DFT results

When Y8Ge5Sb (I-4) is calculated with r2SCAN, the formation enthalpy is -1.04 eV atom⁻¹. When Zr2Sb (I4/mmm) is calculated with r2SCAN, the formation enthalpy is -0.74 eV atom⁻¹. We ran r2SCAN on Li2BeSiS4 (Pc) and found that its formation enthalpy is -1.22 eV atom⁻¹. When lacunar spinel AlV4S8 (F-43m) is calculated with r2SCAN, the formation enthalpy is -1.21 eV atom⁻¹. We ran HSE06 on trirutile-type lithium hexafluorotitanate and found that its formation enthalpy is -3.40 eV atom⁻¹. We ran rev-vdW-DF2 on Ta5Se2 (I4/mmm) and found that its formation enthalpy is -0.39 eV atom⁻¹. We ran r2SCAN+rVV10 on LiCu5I6 (C2) and found that its formation enthalpy is -0.36 eV atom⁻¹. We ran r2SCAN on PrGeSi (I41md) and found that its formation enthalpy is -0.63 eV atom⁻¹. When MgNi2Sn (Fm-3m) is calculated with r2SCAN, the formation enthalpy is -0.23 eV atom⁻¹. When RbAu4Sb4 (P42/nmc) is calculated with r2SCAN+rVV10, the formation enthalpy is -0.13 eV atom⁻¹. We ran r2SCAN+U on Rb5GdMo4O16 (P2/m) and found that its formation enthalpy is -2.34 eV atom⁻¹. When MnFe5Al6 (Cmmm) is calculated with r2SCAN, the formation enthalpy is -0.27 eV atom⁻¹. We ran r2SCAN+rVV10 on BiIn2Te3 (P-3m1) and found that its formation enthalpy is -0.31 eV atom⁻¹. We ran r2SCAN+U on IrVO5 (Pnma) and found that its formation enthalpy is -1.54 eV atom⁻¹. We ran r2SCAN on Hf2TiN (Immm) and found that its formation enthalpy is -1.02 eV atom⁻¹. When KSnIO6 (P312) is calculated with HSE06, the formation enthalpy is -1.01 eV atom⁻¹. When Nd2SiP (Cmcm) is calculated with r2SCAN+rVV10, the formation enthalpy is -1.32 eV atom⁻¹. When Au2Ga3 (P63/mmc) is calculated with r2SCAN, the formation enthalpy is -0.22 eV atom⁻¹. We ran r2SCAN+rVV10 on RhAuBi4 (C2/m) and found that its formation enthalpy is -0.10 eV atom⁻¹. As measured, WTe2 (Pmn21) has a formation enthalpy of -38 kJ/mol (single crystal, 298.15 K, fluorine combustion calorimetry). When 2H-tungsten telluride (P63/mmc) is calculated with vdW-DF-cx, the formation enthalpy is -0.06 eV atom⁻¹. When Bi4Te5S (Cm) is calculated with rev-vdW-DF2, the formation enthalpy is -0.23 eV atom⁻¹. We ran r2SCAN on K2Zn6O7 (Pnnm) and found that its formation enthalpy is -1.60 eV atom⁻¹. When HfZr4O (C2/c) is calculated with r2SCAN, the formation enthalpy is -1.00 eV atom⁻¹. When ThAgSn2 (P4/mmm) is calculated with r2SCAN, the formation enthalpy is -0.36 eV atom⁻¹.